Calculated properties

- amorphous SiO2 with 4.1×10¹⁴ OH/cm², reaction O-H* + O-GeH3* → (O)2GeH2* + H2 (later ligand exchange; following O-H* + Ge2H6 → O-GeH3* + GeH4; the grafted Ge is bonded to one O of the surface; GeH3 = germyl), periodic surface cell, 1.45 nm²: r²SCAN+rVV10 (remark: one patch of a glass that a learned potential made) net charge of the reacting O atom from Bader analysis of the transition state -1.48 e, net charge of the reacting Ge atom from Bader analysis of the transition state 1.86 e
- fluorinated monoclinic HfO2(-111), with 18.3 F per nm², surface Hf atom (bonded to 3 O and 4 F, and to O of the adsorbate; 2.1 Å below the adsorbate-free surface's top heavy atom) beside intact adsorbed acetone, coverage 0.76 per nm²: PBEsol ΔSCF on r²SCAN+rVV10 geometries (remark: its lab check passed, but had no case like this; the surface is metastable, as it has a lower form; its calibration, in a metal, may not carry over; a bond of the surface opens; less sure for a transition metal in a compound) Hf 4f7/2 core-level binding energy (CLBE, from the surface's pre-adsorption vacuum level, aligned to one measured peak) 24.23 eV